Computed values

| Formula | Space group | System | Method | Surface energy [J/m2] |
|---|---|---|---|---|
| (0001) SnO2 surface | P3121 | 8.3 Å film | SevenNet-0+D3(BJ) (machine-learned potential) | 0.80 |
| CoS2 | Pa-3 | (001) surface, 8.1 Å film | MACE-MPA-0 (machine-learned potential) | 0.44 |
| (1 0 0) YNi2B2C surface | I4/mmm | 3.5 Å film | CHGNet 0.3.0 (machine-learned potential) | 1.20 |
| (0 1 0) MgSn2O3 surface | P21/m | 8.0 Å film | PET-OMat-S+D3(BJ) (machine-learned potential) | 0.86 |